[r2SCAN] SrNiP [P63/mmc]: Drude plasma frequency = 4.36 eV, Fermi-surface rms average of v_F = 4.51 ×10⁵ m/s, ρ·λ = 14.2 ×10⁻¹⁶ Ω m², lowest Drude plasma frequency = 0.85 eV, largest intraband plasma frequency = 5.31 eV, resistivity–mean free path product along the best axis = 9.72 ×10⁻¹⁶ Ω m²
[r2SCAN] MgPd5Au2 [Pbam, no. 55]: palladium 4d occupation number per atom = 9.4, E_F-referenced center of mass of the occupied Pd 4d partial DOS = -2.24 eV, gold 5d occupation number per atom = 9.7, E_F-referenced center of mass of the occupied Au 5d partial DOS = -4.21 eV
[r2SCAN+rVV10] Cs2VAs2 [Ibam, no. 72]: electron m* (∥ c) = 0.075 m_0, electron effective mass along the b axis = 2.1 m_0, electron effective mass along [100] = 7.4 m_0
[r2SCAN] Ba2AgGa7 [P-4m2, no. 115]: worst-axis ρ_0λ = 38.8 ×10⁻¹⁶ Ω m²
[r2SCAN] Ba3Sc2O5S [P4/mmm, no. 123]: C11 = 173 GPa, C12 = 85.2 GPa, C13 = 50.6 GPa, C33 = 110 GPa, C44 = 28.5 GPa, C66 = 77.6 GPa
[r2SCAN+U] sarrabusite (Pb5Cu(SeO3)4Cl4): formation energy from the elements = -1.2 eV per atom
[r2SCAN] Sr2CuAgN [P4/mmm, no. 123]: real dielectric function ε_1(633 nm) = 4.0, dielectric loss factor ε″ at 633 nm wavelength = 7.2
[r2SCAN] Hf6CP2 [P21/c]: N(E_F) = 0.50 per eV per atom
[r2SCAN] ScVC2 [P63/mmc, no. 194]: C11 = 408 GPa, C12 = 141 GPa, C13 = 103 GPa, C33 = 418 GPa, C44 = 165 GPa
[r2SCAN+rVV10] Ba2SnAsP [P21/m, no. 11]: C46 = 1.4 GPa
[r2SCAN] CePdF6 [P-31c]: principal EFG component V_zz at the F site = 8.41 ×10²¹ V/m², fluorine electric field gradient (EFG) asymmetry parameter = 0.17
[r2SCAN] SrCa4Rh2 [Ima2, no. 46]: N(E_F) = 0.55 per eV per atom
[r2SCAN] chalcopyrite beryllium silicon nitride [I-42d, no. 122]: bulk modulus B_0 = 238 GPa
[r2SCAN] Ca2RhGa3 [P63/mmc, no. 194]: unscreened plasma energy of the conduction electrons = 4.01 eV, lowest unscreened intraband plasma energy over electric-field directions = 3.41 eV, lowest plasmon excitation energy = 13.54 eV, solar absorptivity of the opaque material = 43 %, daylight transmittance of a 10 nm film = 22 %, width of the hyperbolic frequency range = 0.00 eV
[r2SCAN] Sr2PdAu2 [C2/m]: Drude plasma frequency = 3.38 eV, Fermi-surface rms average of v_F = 5.77 ×10⁵ m/s, ρ·λ = 26.7 ×10⁻¹⁶ Ω m², lowest Drude plasma frequency = 2.92 eV, largest intraband plasma frequency = 3.92 eV, resistivity–mean free path product along the best axis = 20.6 ×10⁻¹⁶ Ω m²
[r2SCAN] Ba2Sr6Mg [P-6m2, no. 187]: mean atomic volume = 55 Å³ per atom
[r2SCAN] Cu4Zn5 [I4/mmm, no. 139]: principal EFG component V_zz at the Cu site = 0.85 ×10²¹ V/m², copper electric field gradient (EFG) asymmetry parameter = 0.85, absolute value of eQV_zz/h at the copper nucleus = 4.53 MHz, highest nuclear quadrupole resonance frequency of copper = 2.53 MHz
[r2SCAN+rVV10] magnesium gallium selenide (MgGa2Se4) [P-42m, no. 111]: electron DOS mass m_de = 0.19 m_0, effective conduction band density of states (300 K) = 2e+18 cm^-3, energy difference between the first and second conduction bands = 0.60 eV, hole effective mass m_h* = 1.0 m_0, valence band DOS mass = 5.1 m_0, N_v at room temperature = 2.9e+20 cm^-3
[r2SCAN] CeRuSiH [P4/nmm]: net spin moment = 0.0 μB per atom
[r2SCAN+rVV10 shifted to the HSE06 gap] ordered AuI0.75Cl0.25 [Cmm2, no. 35]: a-axis refractive index at 589 nm = 2.77, refractive index n along [010] at λ = 589 nm = 2.73, refractive index n_c at 589 nm = 2.72
[HSE06] ordered CdTe0.75Se0.25 [R3m, no. 160]: calculated band gap E_g = 1.2 eV
[r2SCAN+rVV10] 2H-niobium disulfide: absorption cross section per particle volume (C_abs/V) for a small sphere immersed in water, 400 to 700 nm = 23 μm²/μm³, absorption cross section per particle volume (C_abs/V) for a small sphere immersed in water, 700 to 1350 nm = 8.0 μm²/μm³
[r2SCAN+rVV10] LaSnSb [Cmcm]: absorption cross section per particle volume (C_abs/V) for a small sphere immersed in water, 400 to 700 nm = 17 μm²/μm³, absorption cross section per particle volume (C_abs/V) for a small sphere immersed in water, 700 to 1350 nm = 5.3 μm²/μm³
[r2SCAN+rVV10] CuI3 [P-1, no. 2]: copper 3d density of states at the Fermi energy per eV per copper atom = 0.10, iodine 5p density of states at the Fermi energy per eV per iodine atom = 0.12